Calculated properties

VMnInCl6 (space group P312) / DFT-r2SCAN / lowest zone-centre optic mode frequency (negative when imaginary) -188.3 cm^-1
La2RhGa (space group Amm2) / vdW-DF-cx (remark: doubtful: it includes the strain energy of another functional's geometry) / formation energy from the elements -0.6 eV/atom
Ga2Zn2VZrHf2 (space group C222) / DFT-HSE06 / calculated electronic band gap 0.0 eV
ordered SnSe0.75Te0.25 (space group R-3m) / DFT-PBEsol / lowest zone-centre optic mode frequency (negative when imaginary) 33.63 cm^-1
PtRuZrSc (space group F-43m), ε_biax = +1% in the (001) plane / PET-OMat-S (machine-learned potential) (remark: without LO-TO splitting) / maximum zone-center phonon frequency (no LO-TO splitting) 245 cm^-1
In2SbSe (space group P4/mmm), on the lattice of In2SbTe / WC / density of states within about 0.2 eV of the Fermi energy 0.399 states/eV per atom / mean magnitude of the group velocity on the Fermi surface 8.592 10⁵ m/s
NaTlTeBr4Cl2 (space group C2) / HLE16 / ε∞ (isotropic average) 3.093 / n∞ (orientational average) 1.759
HfPb2Se4 (space group I4/mmm) / DFT-HSE06 / calculated Eg (direct) 0.894 eV / harmonic mean of the directional hole effective masses 0.170 m_e
ordered BaI0.5Br1.5 (space group P-4m2) / RPA@r2SCAN / enthalpy of mixing ΔH_mix from the Fm-3m end members BaI2 and BaBr2 20.46 meV/atom
Cu2SiS3 (space group Cmc21), under uniaxial strain of -1% in the [100] direction / DFT-PBEsol / average volume per atom 17 Å³ per atom
stannite copper cadmium tin sulfide / DFT-HSE06 / average volume per atom 22 Å³ per atom
Sn2CaO5 (space group Cmcm) / DFT-r2SCAN (remark: without LO-TO splitting) / maximum zone-center phonon frequency (no LO-TO splitting) 736 cm^-1
B5P3AsSb (space group R3m) / r2SCAN+D4+SOC (remark: doubtful: the gap is so narrow that the bands may be inverted) / average electron effective mass 0.32 m_e
ordered Sr0.5Ca0.5ZnSn (space group P3m1) / PET-OMAD-S (machine-learned potential) / lowest zone-centre optic mode frequency (negative when imaginary) 81.79 cm^-1
Cu3PTe4 (space group P-43m) / DFT-PBEsol / bulk modulus B 63 GPa
L12 Ir3Zr / DFT-PBEsol / bulk modulus B 298 GPa